Computed values

Task: estimate the PBEsol at r2SCAN's lattice result for Se on P's site next to interstitial H in zinc-blende InP (F-43m) (charge 0, C3v symmetry).
Answer: bond length H-In (at the defect, 64-site cell, one k-point) 1.893 Å